Computed values

## complex of one oxygen vacancy and 2 fluorine atoms near the interface of orthorhombic-phase Hf0.5Zr0.5O2(100) on amorphous Al2O3, 0.7 angstroms inside the Al2O3 (amorphous) from interface 1
HISS results
remark: one site in one model; shallow levels aren't counted
stable charge state with the Fermi level at the VBM of orthorhombic Hf0.5Zr0.5O2: 2 e
lowest-formation-energy charge state at the CBM of orthorhombic Hf0.5Zr0.5O2: 0.00 e

## V_O–H pair near the orthorhombic Hf0.5Zr0.5O2(100)/amorphous SiO2 heterointerface, 5.9 Å from interface 1, on the orthorhombic Hf0.5Zr0.5O2 side
HSE06 hybrid DFT results
remark: one site in one model; shallow levels aren't counted; the passivant doesn't stay bonded at the defect; a nearby site is lower; a lower state of another sort isn't counted; its depth differs with its charge
stable charge state with the Fermi level at the VBM of orthorhombic Hf0.5Zr0.5O2: 3 e
lowest-formation-energy charge state at the CBM of orthorhombic Hf0.5Zr0.5O2: -1 e